* AbA-CaC-stacked bilayer of Janus H-MoSTe (Te-Mo-S, bottom to top) on WSe2, stacking listed bottom to top, anions in uppercase, layers strained to a common in-plane lattice constant: RPA@PBEsol on r2SCAN+rVV10 geometries (remark: not checked against measurements; sensitive to the layer spacing, which this method didn't relax) energy relative to AbA BcB stacking -5.93 meV per unit cell